Computed values

| crystal | symmetry | case | functional | remark | result | experimental value |
|---|---|---|---|---|---|---|
| tetragonal Cd4ZnSe5 | I-4m2 | - | PET-OMat-S+D3(BJ) (machine-learned potential) | - | E_form -0.56 eV atom⁻¹ | - |
| Ca2Pt3Ag | R-3m | on the lattice of Ca2Pt3Cu | r²SCAN | - | DOS near E_F (about ±0.2 eV) 0.512 states/eV per atom; direction-averaged Drude plasma frequency 4.585 eV; Drude plasma frequency for light polarized in the basal plane 4.796 eV; c-axis unscreened plasma energy 4.130 eV; product of resistivity and electron mean free path, averaged over directions 13.58 10⁻¹⁶ Ω m²; ρ_0λ within the basal plane 12.57 10⁻¹⁶ Ω m² | - |
| rhombohedral Cd4SSe2Te | R3m | +2% equibiaxial strain in (10-10) | HISS | - | calculated minimum direct band gap 0.946 eV; strain energy per atom 5.643 meV/atom; direction-averaged in-plane stress σ_ip (positive for tension) 1.550 GPa | - |
| Ti2Si5C7 | R3m | - | r2SCAN+SOC | doubtful | m_h* (harmonic average over directions) 0.952 mₑ | - |
| tetragonal MoRu2Cu | P4/mmm | - | PET-OMat-S (machine-learned potential) | - | min. optical phonon freq. at Γ (imag. as negative) 57.83 cm^-1 | - |
| rhombohedral Ni2PdPt3Sb6 | R-3 | - | PBEsol | - | volume 19.3 Å3/atom | - |
| CaRu2GeP | I4mm | - | LDA | - | volume 16.3 Å3/atom | - |
| tetragonal Pt2CuGa | P4/mmm | at the lattice parameters of Pt2CuAl | r²SCAN | - | ρ_0λ within the basal plane 23.97 10⁻¹⁶ Ω m²; ρλ along the c-axis 15.62 10⁻¹⁶ Ω m² | - |
| trigonal InGa3Te3S | P3m1 | under 0.5 GPa pressure | optB86b-vdW | - | calculated band gap 0.48 eV | - |
| rhombohedral Ti2AlC | R-3m | - | SOGGA11 | - | DOS near E_F (about ±0.2 eV) 0.379 states/eV per atom; Fermi-surface average of v_F 4.003 10⁵ m/s | - |
| InGa4As5 | Imm2 | - | r2SCAN+D3(BJ)-ATM | - | m_h* (harmonic average over directions) 0.115 mₑ | - |
| tetragonal Zn3S2Te | I-4m2 | - | rMGGAC | - | calculated minimum direct band gap 2.196 eV | - |
| triclinic Ag2InAlTe2Se2 | P1 | - | HSE06 | - | calculated minimum direct band gap 1.486 eV | - |
| trigonal In2GaAsSb2 | P3m1 | - | PBEsol | - | calculated band gap 0.00 eV | - |
| monoclinic FeIr3 | P2/m | - | r2SCAN+rVV10 | - | net magnetic moment μ 0.00 μ_B/atom | - |
| tetragonal Sn4GeSe5 | I4 | - | TASK | - | m_h* (harmonic average over directions) 0.189 mₑ | - |
| rhombohedral MgBiO3 | R-3 | -1% equibiaxial strain in (10-10) | HSE06 | - | calculated minimum direct band gap 2.471 eV; strain energy per atom 2.153 meV/atom; direction-averaged in-plane stress σ_ip (positive for tension) -2.603 GPa | - |
| NaCl | - | +2.4% equibiaxial strain in (110) | PBEsol | - | calculated band gap 4.80 eV | unstrained NaCl (rock-salt, Fm-3m): band gap = 8.5 eV (approximate) |
| tetragonal HfZr2GeO8 | I-42m | - | PBEsol | - | highest Γ-point phonon frequency of the simulation cell 738.3 cm^-1; mixing energy relative to Zr3GeO8 and Hf3GeO8 in the I-42m structure -1.446 meV/atom | - |
| tetragonal TaNbIn | I4mm | - | PET-OMat-S (machine-learned potential) | without LO-TO splitting | highest optical phonon frequency at Γ 196 cm^-1 | - |
| tetragonal Cs2ThBr5I | I4mm | - | PBE0 | - | calculated minimum direct band gap 5.591 eV | - |
| Ta2VSi6 | C222 | - | PBEsol | - | bulk elastic modulus 192 GPa | - |
| monoclinic Ba2Ta2O7 | C2/m | - | r²SCAN | - | E_form -3.16 eV atom⁻¹ | - |
| hexagonal Ta4WN5 | P-6m2 | - | HSE06 | - | E_form -1.02 eV atom⁻¹ | - |
| orthorhombic Ni2MoWGe4Si4 | C222 | - | LAK | - | DOS near E_F (about ±0.4 eV) 0.630 states/eV per atom | - |
| orthorhombic SiGe | Imm2 | biaxially strained by -2.4% in the (001) plane, cell otherwise fixed | r²SCAN | - | calculated minimum direct band gap 0.684 eV | - |
| trigonal CsLiTeCl6 | P312 | - | r²SCAN | - | volume 33.6 Å3/atom | - |
| tetragonal BeZnPb2N4 | I-4 | - | PET-MAD-S 1.6+D3(BJ) (machine-learned potential) | without LO-TO splitting | highest optical phonon frequency at Γ 603 cm^-1 | - |
| trigonal WSn3S6Te2 | P3m1 | at the lattice parameters of WMo3S6Te2 | rVV10 | without LO-TO splitting | highest optical phonon frequency at Γ 380 cm^-1 | - |
| tetragonal Mg2SeTe | I-42d | -0.75% equibiaxial strain in (100) | GW (G0W0@r2SCAN) | - | calculated band gap 3.97 eV | - |
| tetragonal Au2AlGaS4 | I-4 | - | r²SCAN | - | volume 21.0 Å3/atom | - |
| rhombohedral Ga2Al3P2Bi3 | R3m | at the lattice parameters of Ga2Al3P2Sb3 | r²SCAN | doubtful: the gap is so narrow that the bands may be crossed or inverted | calculated minimum direct band gap 0.095 eV | - |